1. Hf5Ag [P4/mmm]: DFT (r2SCAN) density 12.93 g/cm^3, mean distance to the closest neighbouring atom 3.062 angstrom, cell length a 3.164 angstrom, c-axis length 12.84 angstrom, ⟨d⟩ from the Ag site to its 12 NNs 3.059 angstrom
2. rhombohedral MgCdZn3S5 [R3m], +2% uniaxial strain parallel to [1-100]: DFT (PBEsol) atomic volume 21.1 Å³/atom
3. orthorhombic Li2CdI4 [Cmmm]: hybrid DFT (HSE06) calculated VBM–CBM gap 3.16 eV
4. tetragonal Hf3Si2 [P4/mbm], (110) in-plane biaxial strain of -2%: DFT (r2SCAN) atomic volume 17.5 Å³/atom
5. tetragonal Y3Mg2In [P4/mmm]: PET-OMAD-S (machine-learned potential) formation energy per atom -0.27 eV per atom
6. monoclinic PdPtZn10 [C2/m]: DFT (r2SCAN) (remark: without LO-TO splitting) maximum zone-center phonon frequency (no LO-TO splitting) 213 1/cm
7. rhombohedral Mg2In2O5 [R3m], +1.5% uniaxial strain parallel to [0001]: DD-r2SCANH calculated VBM–CBM gap 4.13 eV
8. orthorhombic Zr2VGaN [Cmc21]: PBEsol+DMFT calculated VBM–CBM gap 0.00 eV
9. AgKH2 [R3m]: DFT (PBEsol) me* 0.40 mₑ
10. rhombohedral ZnSb2Se [R3m]: rVV10 B0 33 GPa
11. 3R-ScCuO2, (11-20) in-plane biaxial strain of +1.5%: MACE-MPA-0 (machine-learned potential) strain-induced change in total energy 5.260 meV per atom, average in-plane stress (tensile positive) 4.218 GPa
12. brookite titanium dioxide [Pbca], -0.8% uniaxial strain parallel to [001]: hybrid DFT (HSE06) calculated minimum vertical band gap 3.870 eV [observed: unstrained TiO2 (brookite, Pbca): band gap = 2.96 eV]
13. orthorhombic MgCdZn2Te4 [Amm2]: SCAN+rVV10 (remark: doubtful: it includes the strain energy of another functional's geometry) formation energy per atom -0.51 eV per atom
14. orthorhombic Pb2Sn2S3Te [Amm2]: r2SCAN+rVV10 calculated VBM–CBM gap 0.35 eV
15. trigonal CrGa2S4 [P-3m1]: hybrid DFT (HSE06) net magnetic moment μ 0.57 μB/atom
16. orthorhombic InGaS2Se [Cmc21], -0.75% uniaxial strain parallel to [010]: r2SCAN+D3(BJ) lowest optical phonon frequency at Γ (imaginary shown as negative) 40.29 1/cm
17. hexagonal VZn3 [P63/mmc]: DFT (r2SCAN) density 7.449 g/cm^3, mean distance to the closest neighbouring atom 2.672 angstrom, cell length a 5.409 angstrom, c-axis length 4.348 angstrom, ⟨d⟩ from the V site to its 12 NNs 2.688 angstrom
18. rhombohedral vanadium diselenide (VSe2) [R-3m]: PBEsol+DMFT highest long-lived on-site d-electron moment in the paramagnetic (PM) phase 0.594 μ_B, maximum equal-time d-shell moment 1.922 μ_B, mass enhancement m*/m 1.599
19. monoclinic Sn4PbGeSi2 [Cm], (001) in-plane biaxial strain of +1.5%: hybrid DFT (HSE06) average DOS within approximately ±0.2 eV of the Fermi level 0.042 states/eV per atom, strain-induced change in total energy 3.727 meV per atom, average in-plane stress (tensile positive) 1.308 GPa
20. Mg3Sc4Rh [P4/mmm]: hybrid DFT (HSE06) average DOS within approximately ±0.2 eV of the Fermi level 0.440 states/eV per atom, largest local magnetic moment (spin contribution) 0.395 μ_B
21. TaIr2In [I4/mmm]: DFT (PBEsol) C13 196.4 GPa, C33 432.4 GPa, C44 100.9 GPa, ωp ∥ c 4.573 eV, ρ0 × λ (∥ c) 15.04 10⁻¹⁶ Ω m², Voigt-Reuss-Hill Poisson ratio ν_VRH 0.327
22. tetragonal Au2CuSbSe4 [I-42m]: vdW-DF2 formation energy per atom 0.04 eV per atom
23. B5NAs4 [Imm2]: DFT (LDA) (remark: doubtful: it includes the strain energy of another functional's geometry) formation energy per atom -0.11 eV per atom
24. hexagonal Na2AgCuTe2 [P-6m2]: PBE0 calculated VBM–CBM gap 1.84 eV